Calculated properties

1. gas-phase reaction GaMe2(NEt2) → GaMe(NEt2) + Me: PBE0-D3(BJ) Ga-C bond length to the leaving ligand in the reactant 1.957 Å, Wiberg-Mayer bond order to the leaving group (total) 0.89, relaxed force constant of the breaking bond 234 N/m, sum of Bader atomic charges over the leaving ligand in the reactant -0.42 e, electronic dissociation energy to unrelaxed fragments 363 kJ mol⁻¹
2. the gas-phase reaction Ga(CF3)3 → Ga(CF3)2 + CF3: PBE0-D3(BJ) Ga-C bond length to the leaving ligand in the reactant 2.017 Å, Wiberg-Mayer bond order to the leaving group (total) 0.79, relaxed force constant of the breaking bond 205 N/m, sum of Bader atomic charges over the leaving ligand in the reactant -0.46 e, electronic dissociation energy to unrelaxed fragments 297 kJ mol⁻¹
3. gas-phase reaction GaH2(nPr) → GaH2 + nPr: PBE0-D3(BJ) Ga-C bond length to the leaving ligand in the reactant 1.964 Å, Wiberg-Mayer bond order to the leaving group (total) 0.90, relaxed force constant of the breaking bond 225 N/m, sum of Bader atomic charges over the leaving ligand in the reactant -0.39 e, electronic dissociation energy to unrelaxed fragments 339 kJ mol⁻¹
4. the gas-phase reaction GaMe2(CF3) → GaMe(CF3) + Me: PBE0-D3(BJ) Ga-C bond length to the leaving ligand in the reactant 1.946 Å, Wiberg-Mayer bond order to the leaving group (total) 0.90, relaxed force constant of the breaking bond 241 N/m, sum of Bader atomic charges over the leaving ligand in the reactant -0.39 e, electronic dissociation energy to unrelaxed fragments 362 kJ mol⁻¹